DFT results

Crystal & Space group & System & Method & Result \\
\hline
V3Mo2Rh & P4/mmm & (101) surface, 5.7 Å film & HSE06 hybrid DFT & calculated E$_g$ 0.00 eV \\
Ni$_3$GeSi & P$\bar{6}$m2 & (11$\bar{2}$0) surface, d$_{slab}$ = 9.5 Å & DFT (PBEsol) & DOS within ~0.2 eV of E$_F$ 0.591 states/eV per atom \\